Simulation summary

Calculations on Mo2FeTe4 (space group P-1) with PBEsol yield a formation enthalpy of -0.26 eV atom⁻¹.

Calculations on LiZrPtGa (space group #216) with rSCAN yield an electron effective mass m* of 1.72 m₀.